Calculated properties

Formula & Space group & experimental value & Method & Result \\
\hline
gillespite I (BaFeSi₄O₁₀) & - & density 3.33 g/cm³ (gillespite), bulk modulus 62 GPa (gillespite I (tetragonal), single crystal, isothermal, static compression) & r2SCAN+U & shear modulus G 28.6 GPa; modulus of elasticity 77.4 GPa; transverse contraction ratio 0.36; crystal density 3.35 g/cm^3; bulk modulus of elasticity 82.7 GPa; AU 1.0 \\
tetragonal Nb₂VRh & No. 131 & - & r2SCAN & Im ε_inter at ħω = 0.5 eV 97; Im ε_inter at ħω = 0.75 eV 84; Im ε_inter at ħω = 1 eV 65; Im ε_inter at ħω = 1.25 eV 62; Im ε_inter at ħω = 1.5 eV 52; Im ε_inter at ħω = 2 eV 37 \\
tetragonal RuPt₅ & No. 123 & - & r2SCAN & Ru–Pt nearest-neighbor distance 2.69 Å; shortest Pt–Pt bond length 2.75 Å \\
tetragonal CsPb₂Br₅ & - & - & r2SCAN with spin–orbit coupling & spin-orbit-induced spin splitting in the valence band 0.00 meV; valence-band spin-splitting coefficient α 0.00 eV Å; spin splitting ΔCB 0.00 meV; SOC-induced spin-splitting parameter α (conduction band) 0.00 eV Å \\
monoclinic RbOsOBr₄ & No. 12 & - & r2SCAN+rVV10 & Os–O nearest-neighbor distance 1.88 Å; Os–Br nearest-neighbor distance 2.48 Å; Rb–Br nearest-neighbor distance 3.36 Å \\
hexagonal cobalt(II) sulfide & - & - & r2SCAN & color coordinate L* 75; a* -3; CIELAB b* (+ yellow, − blue) 2; CIELAB chroma 3 \\
orthorhombic Sc₃Mo₃Ru₁₀B₄ & No. 38 & - & r2SCAN & mean Bader effective charge QB of Sc 1.60 e; mean Bader effective charge QB of Mo 0.77 e; mean Bader effective charge QB of Ru -0.59 e; mean Bader effective charge QB of B -0.31 e \\
rhombohedral Cs₄AcU₃Se₈ & No. 166 & - & r2SCAN+rVV10 & EFG Vzz (Ac) 12.8 ×10²¹ V/m²; electric field gradient asymmetry η at the actinium nucleus 0.00 \\